{"formula": "S diffusion along the coincidence interface of Cu(111) with Ru(0001)", "case": "matched at 13:12 surface cells, rotated by 16.1°, Ru strained by -2.7% and -2.7%", "xc": "r2SCAN meta-GGA", "remark": "this method missed its lab check; an idealized interface", "energy of S in the substitutional position above its ground-state configuration there [eV]": 0.00, "energy of the S_Cu–v_Cu pair above the most favourable S configuration there [eV]": 0.12, "energy of interstitial or interstitialcy S above the most favourable S configuration there [eV]": 0.58}